Simulation summary

| crystal | symmetry | case | measured | method | remark | result |
|---|---|---|---|---|---|---|
| AlScTe2H2 | #25 | at 4 GPa | - | DFT (r2SCAN) | - | density of states within about 0.2 eV of the Fermi level 0.179 states/eV per atom |
| NbCrS2Se2 | #10 | -1.2% uniaxial strain along [010] | - | rev-vdW-DF2 | - | density of states within about 0.2 eV of the Fermi level 0.440 states/eV per atom; spin polarisation near the Fermi level 16.50 %; largest spin moment on one atom 2.365 μB; energy relative to the unstrained cell 1.188 meV/atom; uniaxial stress, positive in tension -1.444 GPa |
| α-Ti | - | - | - | DFT-PBE | - | density of states within about 0.2 eV of the Fermi level 1.088 states/eV per atom |
| VCoB2 | I-4m2 | - | - | DFT-PBE | - | density of states within about 0.2 eV of the Fermi level 0.495 states/eV per atom |
| MoNbO5 | #38 | -1.5% uniaxial strain along [001], other dimensions held | - | DFT-PBEsol | - | density of states within about 0.2 eV of the Fermi level 0.301 states/eV per atom; spin polarisation near the Fermi level 28.79 %; largest spin moment on one atom 0.445 μB; energy relative to the unstrained cell 2.960 meV/atom; uniaxial stress, positive in tension -4.007 GPa |
| GaFeMo | #107 | +2.4% uniaxial strain along [001] | - | DFT-PBEsol | doubtful | density of states within about 0.2 eV of the Fermi level 0.737 states/eV per atom; mean Fermi velocity 2.986 10⁵ m/s; energy relative to the unstrained cell 2.343 meV/atom; uniaxial stress, positive in tension 2.616 GPa |
| LaPb3 | Pm-3m | - | - | DFT (LDA) | - | density of states within about 0.2 eV of the Fermi level 0.652 states/eV per atom |
| NbTiGe2Si2 | #22 | - | - | MS2 | - | density of states within about 0.2 eV of the Fermi level 0.271 states/eV per atom |
| AuInO | #123 | - | - | PBEsol+SOC | - | density of states within about 0.2 eV of the Fermi level 0.350 states/eV per atom; mean Fermi velocity 6.006 10⁵ m/s |
| VTiSiGe | #25 | +3.6% biaxial strain in the (001) plane | - | DFT-PBE | - | density of states within about 0.2 eV of the Fermi level 0.681 states/eV per atom; energy relative to the unstrained cell 30.32 meV/atom; mean in-plane stress, positive in tension 8.590 GPa |
| CrBaSb2 | #139 | at 3 GPa | - | WC | - | density of states within about 0.2 eV of the Fermi level 0.688 states/eV per atom; largest spin moment on one atom 3.378 μB |
| BiInCu3Ni3 | #6 | - | - | DFT (LDA) | - | density of states within about 0.2 eV of the Fermi level 0.530 states/eV per atom |
| Al2Zn2Cs | #139 | - | - | DFT (LDA) | - | density of states within about 0.2 eV of the Fermi level 0.607 states/eV per atom |
| hexagonal NiTe | - | +1% biaxial strain in the (0001) plane | - | DFT (r2SCAN) | - | density of states within about 0.2 eV of the Fermi level 0.609 states/eV per atom; mean Fermi velocity 4.839 10⁵ m/s; energy relative to the unstrained cell 2.150 meV/atom; mean in-plane stress, positive in tension 1.889 GPa |
| WTa2HfC4 | #160 | - | - | r2SCAN+rVV10 | - | density of states within about 0.2 eV of the Fermi level 0.293 states/eV per atom |
| GeVCSn | #160 | at 8 GPa | - | rev-vdW-DF2 | doubtful: the average over energy may be far from the value at the Fermi level itself, and can even change the other way | density of states within about 0.2 eV of the Fermi level 0.561 states/eV per atom |
| GaAuTe2 | #156 | +2% biaxial strain in the (0001) plane, other dimensions held | - | DFT (LDA) | - | density of states within about 0.2 eV of the Fermi level 0.346 states/eV per atom; energy relative to the unstrained cell 8.542 meV/atom; mean in-plane stress, positive in tension 2.348 GPa |
| InCuO2 | #187 | on the lattice of CuScO2 | - | PW91 | - | density of states within about 0.2 eV of the Fermi level 0.476 states/eV per atom; mean Fermi velocity 2.497 10⁵ m/s; largest spin moment on one atom 0.023 μB |
| Nb3Hf2N5 | #166 | - | - | PW91 | doubtful | density of states within about 0.2 eV of the Fermi level 0.395 states/eV per atom |
| tetrataenite (FeNi) | - | +1.5% uniaxial strain along [001] | unstrained Fe0.5Ni0.5 (alloy, Fm-3m): ordered moment = 2.6 μB (for Fe, neutron diffraction and magnetometry) | DFT-PBE | - | density of states within about 0.2 eV of the Fermi level 0.631 states/eV per atom; mean Fermi velocity 4.631 10⁵ m/s; spin polarisation near the Fermi level -47.37 %; largest spin moment on one atom 2.701 μB; energy relative to the unstrained cell 1.534 meV/atom; uniaxial stress, positive in tension 3.180 GPa |
| Ge2As2STe4 | #8 | on the lattice of Ge2In2STe4 | - | MS2 | - | density of states within about 0.2 eV of the Fermi level 0.140 states/eV per atom |
| HgCoAsBr | #156 | - | - | DFT (LDA) | doubtful | density of states within about 0.2 eV of the Fermi level 0.394 states/eV per atom |
| GeSi3C3Sn | P3m1 | - | - | DFT (LDA) | - | density of states within about 0.2 eV of the Fermi level 0.224 states/eV per atom |
| NiCo3GeSi3 | #146 | +2.25% shear strain between [11-20] and [1-100] | - | DFT-PBEsol | - | density of states within about 0.2 eV of the Fermi level 0.392 states/eV per atom; energy relative to the unstrained cell 1.919 meV/atom; shear stress 2.470 GPa |